crystal  case  theory  remark  adsorption energy before reaction (negative if bound) [eV]  reaction energy (from the separated reactants to the separated products) [eV]  reaction energy (from the separated reactants to the adsorbed products, before desorption) [eV]  desorption energy of the gaseous product [eV]
H-terminated Si(110) (one H per surface Si atom)  etch step (*Si)(*SiH)2SiH + H2O(g) → (*Si)(*SiH)2Si(OH) + H2(g) (H2O replacing H), 1.25 nm² surface cell  HSE06-D3(BJ)//r2SCAN+rVV10 with a CCSD(T) cluster correction  not checked against measurements  -0.11  -0.54  -0.58  0.05